Calculated properties

With mBEEF, we obtain for Zn3V2O8 [Cmce] (remark: doubtful: it includes the strain energy of another functional's geometry) a formation enthalpy of -2.1 eV per atom.
Calculations on rhombohedral Zn4BeS5 [R3m, No. 160] with r²SCAN yield a formation enthalpy of -1.0 eV per atom.